DFT results

At the PBE0-D3(BJ)//ωB97X-D3(BJ) level, the gas-phase dissociative ionization e⁻ + Al(C5Me5) → Al⁺ + C5Me5 + 2 e⁻ (remark: not checked against measurements) shows a thermodynamic threshold energy at 0 K of 9.82 eV.

At the B2GP-PLYP-D3(BJ)//ωB97X-D3(BJ) level, gas-phase Rh(SiH₃)(CO)₂⁺ production via e⁻ + Rh(SiH₃)(CO)₃ → Rh(SiH₃)(CO)₂⁺ + CO + 2e⁻ (remark: not checked against measurements) shows a thermodynamic threshold energy at 0 K of 9.48 eV.